Simulation summary

At the DFT-r2SCAN level, the Pt_Sn–Sn_Pt double antisite in Pt-Sn compound Pt2Sn3 (P6_3/mmc, no. 194) (charge: 0) shows a formation energy of a close antisite pair of 2.12 eV.
According to DFT-r2SCAN, the (001) surface of YCrO4F (C2/m) (ending in O over Cr) has a theoretical band gap at the surface of 2.66 eV.
According to r²SCAN with HSE06 band edges, a hafnium self-interstitial in magnesium hafnium oxide (Mg2HfO4) (C2/m, no. 12) (remark: further charges may be stable) has an unpaired electron number in the q = +4 state of 0.00, an unpaired electron number in the q = +3 state of 1 and an unpaired electron number in the q = +2 state of 0.00.
According to DFT-r2SCAN, ordered ZnTe0.125Se0.875(100) surface (F-43m, no. 216) (half a plane of Zn termination above 4 Se, from the bulk band edges) has a conduction band minimum below the vacuum level of 3.88 eV.
At the DD-RSH-CAM level, substitutional niobium on the titanium site in MgO10P2Ti2 (P2_1/c, no. 14) shows a (1+/0) defect level above the top of the valence band of 4.71 eV and a (1+/0) defect level below the bottom of the conduction band of 2.44 eV.
At the DFT-r2SCAN level, the (013) surface of Co2Si (Pnma) (ending in Co2Si over Co2Si) shows a WF of 4.83 eV.
According to r²SCAN with HSE06 band edges, a zinc vacancy in zinc beryllium sulfide (Zn4BeS5) (I-4m2, no. 119) (Wyckoff 4e, fractional coordinates (0, 0, 0.2), defect formation energy minimized over allowed chemical potentials) (remark: further charges may be stable) has a formation energy at the VBM for charge state +4 of 2.30 eV, a formation energy at the VBM for charge state +3 of 1.82 eV, a formation energy at the VBM for charge state +2 of 1.85 eV, a formation energy at the VBM for charge state 0 of 2.77 eV, a formation energy at the VBM for charge state -1 of 3.21 eV and a formation energy at the VBM for charge state -2 of 4.45 eV.
At the DFT-r2SCAN level, a random alloy of Ti0.25Hf0.75CuSn (P63mc) shows an average volume per atom of 18.0 Å3/atom.
According to DFT-r2SCAN, the (100) surface of Ca2PdPt3Ge4 (P-4m2) (ending in CaPdPtGe2 over CaPt2Ge2) has a WF of 4.08 eV.
At the DFT-HSE06 level, the (001) surface of BaBi2F8 (C2/m) (ending in F over 2 F, from the bulk band edges) shows an ionization energy of 7.76 eV.
According to DFT-HSE06, InO8P2Sc(100) surface (I-4m2, no. 119) (2 O termination above ScInP2O4, from the bulk band edges) has a conduction band minimum below the vacuum level of 3.24 eV.
At the DFT-r2SCAN level, the random-alloy phase of (Ti0.25Cr0.75)2GeC (P6_3/mmc, no. 194) shows an average volume per atom of 12.2 Å3/atom.